Computed values

[r2SCAN] non-crystalline InGaZnO₄ formed by cooling at 270 kelvin per picosecond, Ga atom (bonded to 6 O; 2.80 Å from the defect) at interstitial H (charge -1; as a hydroxyl; nearest metals Zn at 2.5 Å, Ga at 2.8 Å, In at 2.9 Å, Zn at 3.0 Å and Ga at 3.1 Å) (remark: such values missed their lab check; a learned potential made the glass; metals trap two of the electrons, and in HSE06 such forms are almost never as stable as charge +1; includes a lasting rearrangement of the glass): ⁷¹Ga quadrupolar coupling constant C_Q = -20.7 MHz, electric field gradient asymmetry parameter = 0.41
[r2SCAN] amorphous In-Ga-Zn oxide (In:Ga:Zn = 1:4:1), Ga atom (bonded to 5 O at 1.87 to 2.06 Å), defect-free, quenched sample 2 (remark: such values missed their lab check; a learned potential made the glass): ⁷¹Ga quadrupolar coupling constant C_Q = 11.0 MHz, electric field gradient asymmetry parameter = 0.71
[r2SCAN] amorphous In-Ga-Zn oxide (In:Ga:Zn = 1:1:2), Ga atom (bonded to 4 O; 3.76 Å from the defect) at an O vacancy (charge 0; the missing O was bonded to 1 In, 1 Ga and 2 Zn; nearest metals Zn at 1.8 Å, Ga at 2.1 Å, In at 2.5 Å, Zn at 2.6 Å and Zn at 2.9 Å) (remark: such values missed their lab check; a learned potential made the glass): ⁷¹Ga quadrupolar coupling constant C_Q = -12.0 MHz, electric field gradient asymmetry parameter = 0.72
[HSE06 on r²SCAN geometries] indium gallium oxide (amorphous, 3 In per 1 Ga), Ga atom (bonded to 4 O; 3.76 Å from the defect) (the lower in coupling of 2 such) at interstitial H (charge -1; as H on metal; nearest metals In at 1.9 Å, In at 2.0 Å, In at 3.2 Å, In at 3.4 Å and In at 3.5 Å) (remark: such values missed their lab check; a learned potential made the glass; usually not the lowest form at this charge): ⁷¹Ga quadrupolar coupling constant C_Q = 14.4 MHz
[LAK on r²SCAN geometries] amorphous In-Ga-Zn-O (In:Ga:Zn = 1:1:4), Ga atom (bonded to 4 O at 1.83 to 1.87 Å), defect-free, quenched sample 2 (remark: such values missed their lab check; a learned potential made the glass): ⁷¹Ga quadrupolar coupling constant C_Q = 14.7 MHz
[HSE06 on r²SCAN geometries] gallium zinc oxide (amorphous, 2 Ga per 1 Zn), Ga atom (bonded to 5 O; 2.37 Å from the defect) at interstitial H (charge -1; as a hydroxyl; nearest metals Ga at 2.4 Å, Ga at 2.4 Å, Ga at 2.5 Å, Ga at 2.5 Å and Ga at 2.6 Å) (remark: such values missed their lab check; a learned potential made the glass; metals trap two of the electrons, and in HSE06 such forms are almost never as stable as charge +1): ⁷¹Ga quadrupolar coupling constant C_Q = -11.4 MHz
[LAK on r²SCAN geometries] amorphous In-Ga-Zn-O (In:Ga:Zn = 4:2:3), Ga atom (bonded to 4 O; 3.91 Å from the defect) at an O vacancy holding one H (charge -1; as H on metal; the missing O was bonded to 3 In; nearest metals In at 1.7 Å, In at 2.1 Å, In at 2.3 Å, Ga at 3.0 Å and Zn at 3.1 Å) (remark: such values missed their lab check; a learned potential made the glass; it may ionize in a larger cell; metals trap two of the electrons, and in HSE06 such forms are almost never as stable as charge +1): ⁷¹Ga quadrupolar coupling constant C_Q = 20.7 MHz
[r2SCAN] amorphous In-Ga-Zn-O (In:Ga:Zn = 1:3:6), Ga atom (bonded to 4 O at 1.79 to 1.87 Å), defect-free, quenched sample 3 (remark: such values missed their lab check; a learned potential made the glass): ⁷¹Ga quadrupolar coupling constant C_Q = -15.5 MHz, electric field gradient asymmetry parameter = 0.76
[HSE06 on r²SCAN geometries] a-Ga₂O₃, Ga atom (neighbours O at 1.87, 1.89, 2.01 and 2.04 Å; H at 1.65 Å; nearest metal Ga at 2.79 Å; 1.65 Å from the defect) at an O vacancy holding one H (charge +1; as H on metal; the missing O was bonded to 3 Ga; nearest metals Ga at 1.8 Å, Ga at 2.0 Å, Ga at 2.9 Å, Ga at 3.0 Å and Ga at 3.4 Å) (remark: such values missed their lab check; a learned potential made the glass): ⁷¹Ga quadrupolar coupling constant C_Q = -25.1 MHz, electric field gradient asymmetry parameter = 0.29
[LAK on r²SCAN geometries] amorphous Ga-Zn oxide (Ga:Zn = 5:1), Ga atom (bonded to 4 O at 1.82 to 1.88 Å) (the higher in coupling of 2 such), defect-free, quenched sample 1 (remark: such values missed their lab check; a learned potential made the glass): ⁷¹Ga quadrupolar coupling constant C_Q = 16.5 MHz
[r2SCAN] amorphous In-Ga-Zn oxide (In:Ga:Zn = 2:1:2), Ga atom (with a share of the trapped electrons; neighbours O at 1.90, 1.94 and 1.97 Å; nearest metal In at 2.75 Å; 1.58 Å from the defect) at an O vacancy (charge 0; the missing O was bonded to 3 In and 1 Ga; nearest metals Ga at 1.6 Å, In at 1.9 Å, In at 2.4 Å, In at 2.4 Å and Ga at 3.5 Å) (remark: such values missed their lab check; a learned potential made the glass): ⁷¹Ga quadrupolar coupling constant C_Q = -19.4 MHz, electric field gradient asymmetry parameter = 0.27
[LAK on r²SCAN geometries] amorphous In-Ga-Zn-O (In:Ga:Zn = 3:1:2), Ga atom (with a share of the trapped electrons; neighbours O at 1.86, 1.88 and 1.97 Å; nearest metal In at 2.59 Å; 2.98 Å from the defect) at an O vacancy holding one H (charge -1; as H on metal; the missing O was bonded to 2 In and 1 Ga; nearest metals In at 2.0 Å, In at 2.3 Å, Ga at 2.4 Å, Ga at 3.0 Å and Zn at 3.5 Å) (remark: such values missed their lab check; a learned potential made the glass; metals trap two of the electrons, and in HSE06 such forms are almost never as stable as charge +1; the sign means little, as η is near 1): ⁷¹Ga quadrupolar coupling constant C_Q = 17.3 MHz, electric field gradient asymmetry parameter = 0.96
[HSE06 on r²SCAN geometries] amorphous In-Ga-Zn oxide (In:Ga:Zn = 2:1:1), Ga atom (bonded to 4 O at 1.80 to 1.93 Å) (the higher in coupling of 2 such), defect-free, quenched sample 6 (remark: such values missed their lab check; a learned potential made the glass): ⁷¹Ga quadrupolar coupling constant C_Q = 25.9 MHz
[LAK on r²SCAN geometries] amorphous In-Ga-Zn oxide (In:Ga:Zn = 1:3:2), Ga atom (bonded to 4 O; 3.82 Å from the defect) at an O vacancy holding two H (charge +2; as one H on metal and a hydroxyl; the missing O was bonded to 1 In, 1 Ga and 2 Zn; nearest metals Ga at 1.7 Å, Zn at 2.1 Å, Zn at 2.3 Å, In at 2.8 Å and Ga at 3.5 Å) (remark: such values missed their lab check; a learned potential made the glass): ⁷¹Ga quadrupolar coupling constant C_Q = 13.6 MHz
[LAK on r²SCAN geometries] amorphous In-Ga-Zn-O (In:Ga:Zn = 4:1:1), Ga atom (bonded to 4 O; 2.81 Å from the defect) at an O vacancy holding two H (charge 0; as two H on metals; the missing O was bonded to 3 In and 1 Ga; nearest metals In at 2.2 Å, In at 2.2 Å, In at 2.2 Å, Ga at 2.3 Å and In at 3.1 Å) (remark: such values missed their lab check; a learned potential made the glass): ⁷¹Ga quadrupolar coupling constant C_Q = 12.6 MHz
[r2SCAN] amorphous Ga-Zn oxide (Ga:Zn = 1:2), Ga atom (bonded to 4 O; 3.92 Å from the defect) at an O vacancy (charge +2; the missing O was bonded to 4 Zn; nearest metals Zn at 2.1 Å, Zn at 2.4 Å, Zn at 2.5 Å, Zn at 2.9 Å and Ga at 3.0 Å) (remark: such values missed their lab check; a learned potential made the glass; includes a lasting rearrangement of the glass): ⁷¹Ga quadrupolar coupling constant C_Q = 22.1 MHz, electric field gradient asymmetry parameter = 0.26
[HSE06 on r²SCAN geometries] amorphous In-Ga oxide (In:Ga = 1:2), Ga atom (bonded to 4 O; 3.30 Å from the defect) at an O vacancy holding one H (charge +1; as H on metal; the missing O was bonded to 4 Ga; nearest metals Ga at 1.8 Å, Ga at 2.0 Å, Ga at 2.2 Å, Ga at 2.2 Å and Ga at 3.3 Å) (remark: such values missed their lab check; a learned potential made the glass): ⁷¹Ga quadrupolar coupling constant C_Q = -20.9 MHz
[r2SCAN] amorphous In-Ga-Zn oxide (In:Ga:Zn = 1:2:1), Ga atom (bonded to 5 O at 1.84 to 2.22 Å), defect-free, quenched sample 3 (remark: such values missed their lab check; a learned potential made the glass): ⁷¹Ga quadrupolar coupling constant C_Q = 18.0 MHz, electric field gradient asymmetry parameter = 0.26
[HSE06 on r²SCAN geometries] indium gallium oxide (amorphous, 1 In per 1 Ga), Ga atom (bonded to 5 O; 3.00 Å from the defect) at an O vacancy (charge +2; the missing O was bonded to 2 In and 1 Ga; nearest metals In at 2.1 Å, In at 2.7 Å, Ga at 3.0 Å, Ga at 3.1 Å and Ga at 3.2 Å) (remark: such values missed their lab check; a learned potential made the glass; includes a lasting rearrangement of the glass): ⁷¹Ga quadrupolar coupling constant C_Q = 16.7 MHz
[r2SCAN] gallium zinc oxide (amorphous, 1 Ga per 1 Zn), Ga atom (bonded to 4 O at 1.81 to 1.92 Å), defect-free, quenched sample 1 (remark: such values missed their lab check; a learned potential made the glass): ⁷¹Ga quadrupolar coupling constant C_Q = -19.9 MHz, electric field gradient asymmetry parameter = 0.38
[r2SCAN] amorphous In-Ga-Zn-O (In:Ga:Zn = 2:2:1), Ga atom (neighbours O at 1.82, 1.83, 1.85 and 1.96 Å; nearest metal Zn at 2.89 Å; 2.39 Å from the defect) at interstitial H (charge +1; as a hydroxyl; nearest metals Ga at 2.4 Å, Ga at 2.4 Å, In at 2.9 Å, In at 3.1 Å and Ga at 3.1 Å) (remark: such values missed their lab check; a learned potential made the glass): ⁷¹Ga quadrupolar coupling constant C_Q = 26.3 MHz, electric field gradient asymmetry parameter = 0.34